{"compound": "wurtzite GaN with 41.7% Sc on the cation sublattice, the Sc atoms occupying only every other basal plane", "system": "fully relaxed Ga28Sc20N48 supercell", "method": "PBEsol", "remark": "not checked against measurements", "ε_⊥^S (static, E ⊥ c)": 11.96, "static k value along c at fixed strain": 13.61}
{"compound": "wurtzite AlN alloyed with Zn and Ta at 25% and 12.5% of the cation sites, respectively", "system": "fully relaxed Al30Zn12Ta6N48 supercell, one special quasi-random structure", "method": "r2SCAN", "ε_⊥^S (static, E ⊥ c)": 9.66, "static k value along c at fixed strain": 12.16}
{"compound": "wurtzite AlN with La on 8.33% of the cation sites", "system": "(0001) film at -3% biaxial strain, one quasi-random Al44La4N48 cell", "method": "LDA", "remark": "not checked against measurements", "ε_⊥^S (static, E ⊥ c)": 9.59, "static k value along c at fixed strain": 11.49}
{"compound": "wurtzite AlN alloyed with Zn and Si at 8.33% and 8.33% of the cation sites, respectively", "system": "film orientation (0001), +2% biaxial strain, Al40Zn4Si4N48 simulation cell, one quasi-random structure", "method": "PBEsol", "remark": "not checked against measurements", "ε_⊥^S (static, E ⊥ c)": 9.09, "static k value along c at fixed strain": 10.72}